Simulation summary

* gaseous nHexNH2⁺, doublet, cation of: hexylamine: ωB97X-D3(BJ) maximum Hirshfeld α − β electron population of any one CH2 group 0.14, Hirshfeld spin density on the NH2 group 0.67